Simulation summary

Formula, Space group, Case, Theory, Maximum atom-resolved spin moment [μ_B]
AsIn4PSb2, I-42m, "neutral Sb vacancy defect (Vac(Sb)), 32-atom cell", PBE0, 0.032